Computed values

Ag5Cl2F3 (space group C2/m)
functional: r2SCAN
average electron effective mass: 0.35 mₑ

rubidium sodium bromide (Rb3NaBr4) (space group Cmmm)
functional: r²SCAN+rVV10
average electron effective mass: 0.38 mₑ

lithium gallium fluoride (Li4GaF7) (space group F-43m)
functional: r2SCAN
average electron effective mass: 0.67 mₑ

barium silver fluoride (BaAgF6) (space group P-1)
functional: r2SCAN
average electron effective mass: 9.10 mₑ

ZrS4Cl6 (space group P-1)
functional: r²SCAN+rVV10
average electron effective mass: 17.00 mₑ

NaTm(CO3)2 (space group C2/c)
functional: r2SCAN
average electron effective mass: 1.10 mₑ

rubidium scandium protactinium telluride (Rb3Sc3PaTe8) (space group R-3m)
functional: r²SCAN+rVV10
average electron effective mass: 1.10 mₑ

Rb2KErCl6 (space group P21/c)
functional: r²SCAN+rVV10
average electron effective mass: 3.40 mₑ

farringtonite Mg3(PO4)2 (space group P21/c)
functional: r2SCAN
average electron effective mass: 0.51 mₑ

Np2ZrS6 (space group C2/m)
functional: r²SCAN+rVV10
average electron effective mass: 19.00 mₑ

potassium lithium manganese bromide (K2LiMnBr5) (space group Cmc2_1)
functional: r²SCAN+U+rVV10
average electron effective mass: 5.70 mₑ

K2MoO3(SeO3) (space group P2_1/c)
functional: r2SCAN
average electron effective mass: 19.00 mₑ